Crystal & System & Method & Bader charge of Hf (one atom 4.2 Å from the defect's centre) [e] \\
\hline
monoclinic hafnia & iridium substitutional on hafnium (Ir_Hf), charge -3 & DFT-r2SCAN & 2.62 \\